Task: estimate the ωB97M-V//r2SCAN+rVV10 with a CCSD(T) cluster correction result for the etch step (*Si)2(*SiH)SiH + HF(g) → (*Si)2(*SiH)SiF + H2(g) (HF replacing H) on Si(100)-(2×1) slab fully H-capped at the dimers, one H per dimer atom (1.18 nm^2 surface supercell) (remark: not checked against measurements).
Answer: reactant adsorption energy before reaction (negative means binding) -0.19 eV, reaction energy at infinite separation of both reactants and products -0.91 eV, energy of the adsorbed product state with respect to the separated reactants -0.98 eV and ΔE_des of the gaseous product 0.06 eV

Q: What does RPBE//r2SCAN+rVV10 give for the etch step (*O)3SiF + ClF3(g) → (*O)2SiF2 + *OClF2 (ClF3 breaking the Si-O back bond) on amorphous SiO2 surface with a coverage of 4.1 OH/nm² (1.45 nm² slab cell, reaction at the Si with starting bonds of 1.59 Å to F and 1.60, 1.61 and 1.63 Å to O, of which the 1.63 Å one is cleaved) (remark: not checked against measurements; one patch of a glass that a learned potential made; one site of one small amorphous model; the reference surface relaxed to a lower form; the surface is metastable, as it has a lower form)?
A: The E_ads of the reactant (negative if bound) is 0.33 eV and the energy of reaction (infinitely separated reactants to product) is -0.67 eV.

Task: estimate the r2SCAN+rVV10 result for the reaction Ge2H6(g) → GeH3* + GeH3* (dissociative adsorption) at the two atoms of one dimer (bare Si and bare Si) on Si0.5Ge0.5(001)-(2×1):H, with the reaction site excluded from the H coverage (periodic surface cell, 2.46 nm²) (remark: not checked against measurements; one random arrangement of the alloy).
Answer: reactant adsorption energy (negative if bound) -0.51 eV and E_rxn (product vs. separated reactants) -2.63 eV

Q: What does HSE06-D3(BJ)//r2SCAN+rVV10 with a ωB97M-V cluster correction give for the reaction O-H* + Hf(NMe2)4 → O-Hf(NMe2)3* + HNMe2 (first ligand exchange) on Ge(100)-(2×1), with one OH and one H on each dimer, and every OH on the same side of the row (1.28 nm² cell) (remark: not checked against measurements)?
A: The reactant adsorption energy (negative if bound) is -1.44 eV, the E_rxn (separated products vs. separated reactants) is -1.59 eV, the pre-desorption reaction energy, from separated reactants to adsorbed products is -2.82 eV and the energy of desorption of the gaseous product is 1.23 eV.

Q: What does rev-vdW-DF2//r2SCAN+rVV10 give for the reaction Si2H6(g) → Si2H5* + H* (dissociative adsorption; Si2H5 goes to the C atom and H to the Si atom) at the two atoms of one dimer (bare Si and bare C) on 2×1 reconstruction of the clean Si(001) surface (periodic surface cell, 2.36 nm²) (remark: not checked against measurements)?
A: The reactant adsorption energy (negative if bound) is -0.42 eV and the E_rxn (product vs. separated reactants) is -2.28 eV.